r2SCAN+rVV10 predicts that the reaction Ga* + F* + Ga(NMe2)3(g) → Ga(NMe2)* + GaF(NMe2)2(g) at a top Ga atom (originally bonded to 6 F) on GaF3(01-12) at its sixfold site (2.01 nm² cell) (remark: not checked against measurements; a state may be metastable) has a ΔE_rxn for the ligand-uptake step of -0.54 eV.

ωB97M-V//r2SCAN+rVV10 gives the reaction Zr* + NH3(g) → Zr(NH3)* at a top Zr atom (originally bonded to 6 F; already out on the surface, 6.4 Å from its lattice site) on fluorinated m-ZrO2(-111), F areal density 18.0 × 10¹⁴ cm⁻² (reconstructed surface, 1.33 nm² cell) (remark: not checked against measurements; includes a rearrangement of the surface; the surface has many rebuilt forms, and lower ones may exist; the surface is metastable, as it has a lower form) a ΔE_rxn for the ligand-uptake step of -1.44 eV.